Computed values

## triclinic Ta₂WCN₂ in P1, sulfur on the nitrogen site (S_N) (site 2 of 2), 1 out of 12
r2SCAN+rVV10 results
remark: doubtful: it includes the strain energy of another functional's geometry
ΔE_sub: 3.42 eV

## cubic Rb₂SeCl₆ in Fm3̄m, sulfur on the selenium site (S_Se), 1 out of 4
r2SCAN+D3(BJ) results
remark: doubtful: it includes the strain energy of another functional's geometry
ΔE_sub: 1.05 eV

## orthorhombic Pt₃Pd₁₃ in Amm2, zinc on the palladium site (Zn_Pd) (site 2 of 7), 1 out of 26
hybrid DFT (HSE06) results
ΔE_sub: -2.03 eV

## triclinic Pt₂Pd₄GeSi₂ in P1, copper on the platinum site (Cu_Pt) (3-fold site), 1 out of 6
DFT (r2SCAN) results
ΔE_sub: 0.78 eV

## Nb3Ru in Pm-3n, Ta substituting for Nb, 1 in 24
DFT (r2SCAN) results
ΔE_sub: -0.09 eV

## monoclinic AcAlS₃ in C2/m, arsenic on the sulfur site (As_S) (next to 2 Al), 1 out of 18
PET-OMat-S (machine-learned potential) results
ΔE_sub: 2.71 eV

## tetragonal Ga₅Al₂PAs₆ in I4̄m2, tellurium on the arsenic site (Te_As) (site 2 of 3), 1 out of 12
SOGGA results
remark: doubtful: it includes the strain energy of another functional's geometry
ΔE_sub: 1.08 eV

## tetragonal K₂Ca₂PAs in P4mm, sulfur on the arsenic site (S_As), 1 out of 4
WC results
remark: doubtful: it includes the strain energy of another functional's geometry
ΔE_sub: -0.68 eV

## Cs4CdZnPb2 in C2/m, Hg substituting for Zn, 1 in 4
hybrid DFT (HSE06) results
ΔE_sub: -0.42 eV

## rhombohedral PtTe in R3̄m, zirconium on the platinum site (Zr_Pt), 1 out of 14
TM results
remark: doubtful: it includes the strain energy of another functional's geometry
ΔE_sub: -0.70 eV

## tetragonal Co₂NiAg in I4/mmm, lithium on the silver site (Li_Ag), 1 out of 9
PET-OMat-S (machine-learned potential) results
ΔE_sub: -0.73 eV

## orthorhombic Pd₃Ni₄Ge₄ in Imm2, aluminum on the germanium site (Al_Ge) (9-fold site), 1 out of 12
rev-vdW-DF2 results
remark: doubtful: it includes the strain energy of another functional's geometry
ΔE_sub: -0.89 eV

## V₂AlC MAX phase, silicon on the carbon site (Si_C), 1 out of 8
DFT (LDA) results
remark: doubtful: it includes the strain energy of another functional's geometry
ΔE_sub: 4.09 eV

## Cu2HgSiS4 in Pmn21, C substituting for S (site 1 of 3), 1 in 16
MS-PBEl results
remark: doubtful: it includes the strain energy of another functional's geometry
ΔE_sub: 3.32 eV

## tetragonal BaMgGa in P4/nmm, cadmium on the gallium site (Cd_Ga), 1 out of 8
DFT (LDA) results
remark: doubtful: it includes the strain energy of another functional's geometry
ΔE_sub: 0.40 eV

## cubic KTaO₃ in Pm3̄m, aluminum on the tantalum site (Al_Ta), 1 out of 8
PET-OMat-S (machine-learned potential) results
ΔE_sub: 5.10 eV

## triclinic KAuBr₆ in P1̄, cesium on the potassium site (Cs_K), 1 out of 4
vdW-DF results
remark: doubtful: it includes the strain energy of another functional's geometry
ΔE_sub: -0.40 eV

## Sr4IrO6 in R-3c, Pb substituting for Ir, 1 in 4
r2SCAN+rVV10 results
remark: doubtful: it includes the strain energy of another functional's geometry
ΔE_sub: 0.09 eV

## orthorhombic CsYZnTe₃ in Cmcm, bismuth on the yttrium site (Bi_Y), 1 out of 6
MS-B86bl results
remark: doubtful: it includes the strain energy of another functional's geometry
ΔE_sub: 3.51 eV

## monoclinic In₃Ga₃PAs₅ in Cm, aluminum on the gallium site (Al_Ga) (site 2 of 3), 1 out of 9
r2SCAN+SOC results
remark: doubtful: it includes the strain energy of another functional's geometry
ΔE_sub: -0.39 eV

## monoclinic LiAuP₂ in Cc, zinc on the gold site (Zn_Au), 1 out of 10
DFT (r2SCAN) results
ΔE_sub: 0.84 eV

## monoclinic GaAlBAs₃ in Pm, selenium on the arsenic site (Se_As) (site 6 of 6), 1 out of 24
WC results
remark: doubtful: it includes the strain energy of another functional's geometry
ΔE_sub: 0.75 eV

## Sc3HfPd4 in R-3m, W substituting for Hf, 1 in 4
DFT-PBEsol results
remark: doubtful
ΔE_sub: 2.73 eV

## Y2Ru2BSi2 in C2/m, Ga substituting for B, 1 in 4
hybrid DFT (HSE06) results
remark: doubtful: it includes the strain energy of another functional's geometry
ΔE_sub: 1.76 eV

## cuprite Cu₂O, tellurium on the copper site (Te_Cu), 1 out of 16
hybrid DFT (HSE06) results
remark: doubtful: it includes the strain energy of another functional's geometry
ΔE_sub: 1.58 eV

## tetragonal TaNbW₂ in P4/mmm, hafnium on the tantalum site (Hf_Ta), 1 out of 8
DFT (r2SCAN) results
ΔE_sub: 0.75 eV

## orthorhombic MnCo₃PtNi₃ in Pmm2, gallium on the platinum site (Ga_Pt), 1 out of 4
DFT (r2SCAN) results
ΔE_sub: -0.25 eV

## tetragonal Ti₂Ir₂Co₂ZnIn in P4̄m2, germanium on the indium site (Ge_In), 1 out of 4
DFT (r2SCAN) results
ΔE_sub: -0.76 eV

## triclinic AgBSe₂ in P1, bromine on the selenium site (Br_Se) (site 2 of 4), 1 out of 16
hybrid DFT (HSE06) results
remark: doubtful: it includes the strain energy of another functional's geometry
ΔE_sub: 1.69 eV

## orthorhombic WAl₃ in Pmm2, molybdenum on the tungsten site (Mo_W), 1 out of 8
DFT-PBEsol results
ΔE_sub: -0.37 eV

## SbSI in C2/m, Br substituting for I, 1 in 12
r2SCAN+rVV10 results
ΔE_sub: -0.28 eV

## α-Cs₂CdI₄ in P2₁/m, indium on the cadmium site (In_Cd), 1 out of 4
DFT (r2SCAN) results
ΔE_sub: 1.06 eV